{"compound": "NaAgCdGeSe4", "space_group": "I-4", "method": "HSE06", "calculated minimum direct energy gap [eV]": 1.837}
{"compound": "Sr5Mg", "space_group": "P-6m2", "method": "HSE06", "calculated VBM–CBM gap [eV]": 0.0}
{"compound": "ordered Mg₁.₇₅Zn₀.₂₅Ge", "space_group": "P-43m, no. 215", "method": "PBEsol", "B_0 [GPa]": 54}
{"compound": "Ag₂Br₆PbSn", "space_group": "Cm, no. 8", "system": "+1% biaxial strain in the (001) plane", "method": "PBEsol", "E_strain [meV per atom]": 0.561, "direction-averaged in-plane stress σ_ip (positive for tension) [GPa]": 0.255}
{"compound": "GeO₂SiSr₆", "space_group": "Imm2, no. 44", "system": "at 2 GPa", "method": "r2SCAN", "mean atomic volume [Å³ per atom]": 25}
{"compound": "ilmenite-type sodium manganese trichloride", "method": "r2SCAN", "maximum site-projected spin moment [Bohr magnetons]": 4.574}
{"compound": "As₂BaLi₄", "space_group": "R-3m, no. 166", "method": "PBEsol", "Debye temperature from elastic constants [K]": 343.8}
{"compound": "hcp Ag", "space_group": "P63/mmc", "system": "-2% biaxial strain in the (11-20) plane", "method": "HSEsol", "remark": "without LO-TO splitting", "highest-frequency Γ mode without LO–TO splitting [cm^-1]": 192}
{"compound": "Ca₂IO₆Tl", "space_group": "R3, no. 146", "method": "LC-ωPBE", "lowest zone-center optical phonon frequency (negative if imaginary) [cm^-1]": 66.52}
{"compound": "LaPt₂Zn₂", "space_group": "P4/mmm, no. 123", "method": "HSE06", "calculated VBM–CBM gap [eV]": 0.0}
{"compound": "AlAu₂Pt", "space_group": "I-4m2, no. 119", "method": "PBEsol", "remark": "without LO-TO splitting", "highest-frequency Γ mode without LO–TO splitting [cm^-1]": 187}
{"compound": "Mg2LaAg2", "space_group": "I4/mmm", "method": "PBEsol", "formation enthalpy [eV atom⁻¹]": -0.2}
{"compound": "Cu2TlGaS4", "space_group": "I-4", "method": "LDA", "calculated VBM–CBM gap [eV]": 0.0}
{"compound": "As₃BIn₄Sb₂", "space_group": "R3m, no. 160", "method": "PET-OMat-S (machine-learned potential)", "remark": "without LO-TO splitting", "highest-frequency Γ mode without LO–TO splitting [cm^-1]": 560}
{"compound": "Po₂SSeZn₄", "space_group": "I-4, no. 82", "system": "+1% uniaxial strain along [110]", "method": "PBEsol", "E_strain [meV per atom]": 0.496, "σ (uniaxial, tension positive) [GPa]": 0.618}
{"compound": "Sr3CaHg2Ge2", "space_group": "P-4m2", "method": "PBEsol", "shear modulus (VRH average) [GPa]": 28.64, "polycrystalline Young's modulus (Hill) [GPa]": 69.46, "Γ-point frequency of the computational cell's topmost phonon branch [cm^-1]": 162.9, "mixing energy relative to Sr₂HgGe and Ca₂HgGe in the Fm-3m structure [meV per atom]": 6.025, "Poisson's ratio (Voigt–Reuss–Hill average)": 0.213, "longitudinal wave velocity of the polycrystalline aggregate [km s⁻¹]": 3.503}